With rev-vdW-DF2, we obtain for the band of the antisymmetric C-H stretch of CH2 bonded to C and Si (mixed with the antisymmetric C-H stretch of CH2 bonded to two C; one mode per cell) at the reacting site after the step O-H* + Si(nPr)Cl3 → O-Si(nPr)Cl2* + HCl on hydroxylated (-111) face of monoclinic-phase HfO2 with singly coordinated OH at 2.3 nm⁻² and bridging OH at 2.3 nm⁻² (slab model with a cell area of 1.3 nm²) (remark: not checked against measurements; the product may have lower forms) a surface-normal component of the infrared intensity per cell of 0.4 km/mol.

With LAK on r2SCAN geometries, we obtain for an O atom (bonded to 2 In and 2 Ga; 2.72 Å from the defect) at an O vacancy holding one H (charge -1; as H on metal; the missing O was bonded to 2 In and 2 Ga; nearest metals Ga at 1.6 Å, Ga at 1.7 Å, In at 2.5 Å, In at 2.9 Å and In at 3.5 Å) in amorphous In-Ga-Zn-O (In:Ga:Zn = 3:2:1) (remark: such values missed their lab check; a learned potential made the glass; metals trap two of the electrons, and in HSE06 such forms are almost never as stable as charge +1; includes a lasting rearrangement of the glass; the sign means little, as η is near 1) a ¹⁷O C_Q of -2.13 MHz.

With PBEsol ΔSCF on r2SCAN+rVV10 geometries, we obtain for a surface Sn atom (bonded to 5 O, and to F of the adsorbate; 1.5 Å below the adsorbate-free surface's top heavy atom) beside reacted MoF6 (split into F5Mo (on O and Sn) and F (on Sn)) on bare rutile SnO2(110) (coverage 0.78 per nm²) (remark: its lab check passed, but had no case like this; other products may be lower; less sure, as electrons probably drifted into a level that the hole pulls down) a Sn 3d5/2 core-level shift with respect to the substrate line of 0.61 eV.

Calculations on B on Mg's site next to Ga on Mg's site in MgO (space group Fm-3m) (charge +2, Cs symmetry, local vibrational mode: the 4th highest of 4) with DFT-r2SCAN (remark: its lab check passed, but had no case like this) yield a ¹¹B→¹⁰B isotope shift of the harmonic frequency for the defect's B atom of 21.2 1/cm.

Calculations on gaseous Mo(NH2NH)I3 with PBE0-D3(BJ)//ωB97X-D3(BJ) (remark: the singlet is spin-contaminated, so the true gap may be twice this) yield a singlet energy relative to the triplet of 32.3 kJ/mol.

With DFT (LDA), we obtain for a coherent, periodic (001) multilayer of perovskite-phase CaTiO3 and CaZrO3 (1/1 stacking of cation planes, fully relaxed cell, P21 symmetry, pseudocubic setting a ≤ b) (remark: not checked against measurements) a lattice parameter a of 3.857 Å, a b-axis length of 3.869 Å, a c lattice parameter of 3.868 Å, a V/Z of 57.69 Å3, an average M–X–M angle between connected octahedra of 148.0 degrees and a maximum absolute deviation of the lattice angles α, β, γ from 90° of 1.9 degrees.

Calculations on a C atom (bonded to 3 H and C; one of 4 alike) of intact adsorbed Zr(NEtMe)4 on bare Ru(0001) (coverage 0.63 per nm²) with PBEsol ΔSCF on r2SCAN+rVV10 geometries (remark: its lab check passed, but had no case like this) yield a binding energy of the C 1s photoemission line (zero at the Fermi level, calibrated using one measured line) of 284.60 eV.

With r2SCAN+rVV10, we obtain for one Nb atom on free-standing monolayer 1H-WSe2 with O in place of one Se of the upper face (where it lands from below) a Nb Bader charge of 0.80 e, a Hirshfeld spin moment of Nb of 3.10 μB, a total spin magnetic moment of 5 μB, a shortest Nb–Se interatomic distance of 2.53 Å and a shortest Nb–W interatomic distance of 3.14 Å.